Formula	Symmetry	Functional	Average electron effective mass [m₀]
orthorhombic NiCo₂O₆	Cmce	r2SCAN+U+rVV10	2.00
triclinic C₁₅H₁₇N₃O₃S	P-1	r2SCAN+rVV10	13.00
cubic Rb₃CrH₆	Fm-3m	r2SCAN meta-GGA	0.86
hexagonal W₃Te₂Se₄	P-6m2	r2SCAN+rVV10	0.48
monoclinic Na₃Li₂SbO₅	C2/m	r2SCAN meta-GGA	0.44
rhombohedral HgTl₂Te	R-3m	r2SCAN+rVV10	0.14
triclinic Fe₃IBr₇	P1	r2SCAN+U+rVV10	9.90
orthorhombic RaV₂O₅	Pmmn	r2SCAN+U	3.30
CsRbIrF6	P312	r2SCAN meta-GGA	29.00
triclinic Na₂FeO₃	P-1	r2SCAN+U	7.10
monoclinic C₁₂H₈O₄	C2/c	r2SCAN+rVV10	2.30
Cs2Ce2TeS3	P3m1	r2SCAN+rVV10	1.90
rhombohedral Na₄Sm₃BiSe₈	R-3m	r2SCAN+rVV10	0.66
cubic NaPb₂IO₆	Fm-3m	r2SCAN meta-GGA	0.41
Ca2AcRuO6	Pc	r2SCAN meta-GGA	12.00
triclinic Ca₂La₂MgTi₃O₁₂	P1	r2SCAN meta-GGA	1.10